[r2SCAN with spin-orbit coupling, by independent particles and with the shift to HSE06's gap, where absorption reaches 1 per μm] SnAs4O12 (No. 60), gap: HSE06, wavelength: 589, thickness: 500 (remark: 0.42 eV above the gap): threshold energy hν for an absorption coefficient of 1 per μm including the spin-orbit interaction = 4.75 eV